Au₃NbTe₄ in P4̄3m (temperature: 300) was studied in Boltzmann equation in PET-MAD, on a structure that the potential relaxed and DFT didn't, where its off-diagonal share of the lattice thermal conductivity at 300 K in an MLIP-based BTE calculation equals 2.94 %, its relative contribution of four-phonon processes to the scattering of heat-carrying modes at 300 K, from the Boltzmann transport equation with a machine-learned potential equals 31.9 %, its MLIP-BTE mean free path Λ50 at 50% thermal conductivity accumulation at 300 K equals 165.0 nm, its lattice contribution to the a-axis thermal conductivity at 300 K (MLFF + BTE) equals 1.96 W/m·K, its lattice thermal conductivity κb at 300 K from BTE calculations with an ML potential equals 1.96 W/m·K and its c-axis lattice thermal conductivity at 300 K from the Boltzmann transport equation with a machine-learned potential equals 1.96 W/m·K.

Within r2SCAN+rVV10, Cs₂CaSnCl₆ in P4 is found to have a bulk modulus K of 26 GPa.

Within r2SCAN+U+rVV10, TiCl₂ (titanium dichloride) in Cmcm (remark: the magnetic order is undecided) is found to have a highest magnetic moment on any atom of 1.40 μ_B and a spontaneous magnetization of 0.00 T.

the MgSnP₂ (001) surface in I4̄2d was studied in DFT (r2SCAN), where its surface energy σ equals 0.9 J m-2.

LiSr2La3Al2Ta2O15 in R-3c was studied in DFT (r2SCAN), where its ρ equals 6.98 g/cm³, its E_hull (compound itself excluded from the hull) equals 34 meV per atom and its atomization energy per atom equals 6.70 eV/atom.

Measurements on MnS (alabandite, Fm-3m) find a bulk modulus of 81 GPa (isothermal, static compression). β-MnS in F-43m was studied in r2SCAN+rVV10, where its bulk modulus K equals 62 GPa.

Within hybrid DFT (HSE06), La₃CI₆ in P1̄ is found to have a calculated direct band gap of 1.25 eV.

Mg₂ZnF₆ in P4₂/mnm (temperature: 300) was studied in hybrid DFT (HSE06), where its largest eigenvalue of the κl tensor at 300 K (HSE06 + BTE) equals 9.30 W/m·K, its average lattice thermal conductivity without isotope scattering at 300 K from the Boltzmann transport equation using HSE06 equals 8.57 W/m·K, its four-phonon scattering rate normalized to the total rate for heat-carrying phonons at 300 K (BTE at the HSE06 level) equals 6.9 %, its cutoff MFP giving half of the total lattice thermal conductivity at 300 K by the BTE with the HSE06 hybrid functional equals 21.0 nm, its aa component of the lattice thermal conductivity tensor at 300 K (phonon Boltzmann equation, DFT-HSE06) equals 7.97 W/m·K and its HSE06 phonon thermal conductivity in the b direction at 300 K from Boltzmann transport theory equals 7.97 W/m·K.